Compound	Case	Theory	Remark	Energy released on relaxing charge state +1 from the equilibrium geometry of charge state 0 to its own [eV]	Electron–phonon coupling strength (Huang–Rhys factor) in charge state +1, from the geometry of charge state 0
anatase (titanium dioxide)	point defect Sn_Ti, spin-polarized, total moment 1 μB at charge state +1 and 0 μB at charge state 0	r²SCAN	one charge would lose its carrier to a band; from an extrapolated curve; such values missed their lab check	0.77	20